gaseous Hf(SMe)4⁺, doublet, cation of: tetrakis(methanethiolato)hafnium by ωB97X-D3(BJ) -> shortest centre–ligand Hf–S bond distance 2.352 Å, longest Hf(center)–S(ligand) distance 2.483 Å, smallest S–Hf–S valence angle 71 degrees, widest S–Hf–S angle 127 degrees